Formula & Space group & Theory & Remark & Calculated band gap [eV] \\
\hline
Tb3AcS6 & P21/m & hybrid DFT (HSE06) & 4f levels left out & 1.94 \\
K3Ce2ScS6 & C2/m & hybrid DFT (HSE06) & - & 2.80 \\
Cu2Mg(PO4)2 & P1 & hybrid DFT (HSE06) & - & 3.95 \\
UCuSb₂ & No. 11 & DFT (r2SCAN) & - & 0.00 \\
Mg2MnTiN4 & P2/m & hybrid DFT (HSE06) & - & 1.54 \\
KPb₂PuBr₈ & No. 10 & hybrid DFT (HSE06) & - & 3.27 \\
Li₂Cu₂TeO₆ & No. 12 & hybrid DFT (HSE06) & - & 3.92 \\
Ni₃RuSi₂ & No. 26 & hybrid DFT (HSE06) & - & 0.00 \\